Computed values

A sheet of HfVS2Se2 was studied in AM05 (remark: doubtful: it includes the strain energy of another functional's geometry), where its formation energy equals -1.1 eV/atom.
B2NAs in P-6m2 (on the lattice of B2NP) was studied in r2SCAN+rVV10, where its density of states within about 0.2 eV of the Fermi level equals 0.009 states/eV per atom.
Cu2Co3Pt in Cmmm was studied in SCAN, where its computed band gap equals 0.0 eV.
Co3Pd2MoSi3 in Amm2 was studied in MACE-MPA-0 (machine-learned potential), where its formation energy equals -0.5 eV/atom.
Within DFT-LDA, Zn2MgS3 in Cc is found to have a volume of 20 Å³/atom.
InAs (-0.8% biaxial strain in the (001) plane) was studied in r2SCAN+D3(BJ), where its computed band gap equals 0.2 eV. When unstrained InAs (cubic, F-43m) is measured, the band gap is 0.36 eV (300 K).
Within DFT-LDA, In3YN4 in Pm-3m is found to have a shear modulus (Hill average) of 110.0 GPa, a Young's modulus (Hill average) of 273.4 GPa, an elastic constant C11 of 304.9 GPa, an elastic constant C12 of 113.2 GPa, an elastic constant C44 of 120.5 GPa and a Poisson's ratio (Hill average) of 0.243.
RuNiPt2 in P4/mmm was studied in DFT (PBEsol), where its density equals 16.88 g/cm³, its mean distance to the nearest neighbour equals 2.669 Å, its lattice constant a equals 3.774 Å, its lattice constant c equals 3.797 Å and its mean distance from the Pt site to its 12 nearest neighbours equals 2.674 Å.
Within DFT-LDA, HgMgSe2 in R3m is found to have a volume of 26 Å³/atom.
Within rev-vdW-DF2, CrSe2 in Fd-3m is found to have a density of 5.734 g/cm³, a mean distance to the nearest neighbour of 2.481 Å, a lattice constant a of 9.909 Å and a shortest distance from Cr to another atom of 2.481 Å.
Within PET-MAD-S 1.6 (machine-learned potential), Ag5FBr4 in I4/mmm (at 6 GPa) is found to have a volume of 21 Å³/atom.
Zr3Si in P42/n was studied in DFT (PBEsol), where its formation energy equals -0.6 eV/atom. Measurements on Zr3Si (P42/n) find a formation enthalpy of -52 kcal/mol (single crystal, 298.15 K).
Ta3NbO10 in Pm (-1% biaxial strain in the (001) plane) was studied in DFT (PBEsol), where its longest distance from Ta to its first shell of neighbours equals 2.220 Å and its strain normal to the (001) plane equals 0.778 %.
BiLi6KO6 in R-3m (+1.5% uniaxial strain along [1-100]) was studied in DFT (PBE) (remark: doubtful), where its hole mass (harmonic mean over directions) equals 1.752 m_e.
Within Tersoff (force field), SiGe3 in P-4m2 (+2.4% biaxial strain in the (001) plane) is found to have a volume of 23 Å³/atom.
Al2LuLaO6 in P-3m1 was studied in SevenNet-l3i5 (machine-learned potential), where its elastic constant C44 equals 115.4 GPa.